DFT results

reaction Rh(Me-amd)(CO)2* → Rh(Me-amd)(CO)* + CO* on Rh(111) precovered with 23.5 B per nm², 1.57 nm² cell, Me-amd: N,N'-dimethylacetamidinate / rev-vdW-DF2 (remark: this method missed its lab check on clean surfaces' barriers; the layer has a lower arrangement that the search missed; the surface itself rearranges; the search may have missed a lower arrangement of the layer) / energy of the transition state relative to the gas-phase reactant: -1.53 eV / energy of the transition state less that on the clean surface, both relative to the gas: 1.84 eV